Q: What does r2SCAN give for In2O3 (space group Ia-3) with 6.25% of the In atoms replaced by Ge (1.9×10²¹ cm⁻³) (neutral dopants periodically arranged on sites of symmetry -3 with 6-fold oxygen coordination, undoped lattice constants from r2SCAN, SOC omitted) (remark: not checked against measurements; another form is close in energy, and other methods may prefer it)?
A: The penetration of the Fermi level into the rigid conduction band of the undoped host filled with as many electrons is 1.691 eV and the electronic density of states at EF from the undoped band structure, rigidly filled with the same number of conduction electrons is 2.4e+21 per eV per cm³.